Fe2Co2Cs3O8 [P-4]; r2SCAN+rVV10; maximum local moment m_max: 3.28 Bohr magnetons; J_s: 0.04 T; energy gain of the FM state over the most stable alternative spin configuration: -632 meV per magnetic atom
As2SeS [P21]; HSE06; theoretical E_g^dir: 1.38 eV
double perovskite FeMnLa2O6 [P2_1/c]; r²SCAN; maximum local moment m_max: 3.77 Bohr magnetons; J_s: 0.00 T; energy gain of the FM state over the most stable alternative spin configuration: -54 meV per magnetic atom
CdTi3 [Pm-3m]; r²SCAN; net spin moment: 1.01 μB per atom
K2Ge4O9 [P6_3/m]; r²SCAN; theoretical E_g: 3.67 eV
Ti2CsICl4 [Cmmm]; r2SCAN+U+rVV10; ΔE_f: -1.79 eV atom⁻¹
LiF5 [R3m]; PBE; theoretical E_g^dir: 2.68 eV
AuLaS2 [R-3m]; r²SCAN; net spin moment: 0.00 μB per atom
tetragonal InTlSe2 [I4/mcm]; PBE; volumetric mass density: 6.64 g/cc; E_hull (compound itself excluded from the hull): -42 meV atom⁻¹; cohesive energy of the solid: 2.92 eV atom⁻¹ [experiment: density = 7.18 g/cm³ (tetragonal, single crystal, 293 K)]
AlScLa2O6 [I4/m]; PBE; theoretical E_g: 3.57 eV
LiAsSe2 [R-3]; r²SCAN; ΔE_f: -0.63 eV atom⁻¹
AlBe2CuSe4 [I-4]; r2SCANh; net spin moment: 0.00 μB per atom
Mn4Y2Ca3O11 [P1]; r2SCAN+U; theoretical E_g: 0.90 eV
MnRb4SeCl4 [P3m1]; r2SCAN+rVV10; net spin moment: 0.00 μB per atom
FeCsSeF [Ima2]; r²SCAN; theoretical E_g^dir: 0.87 eV
ordered In0.5Al1.5O3 [P2_1/m]; r²SCAN; ΔE_f: -2.89 eV atom⁻¹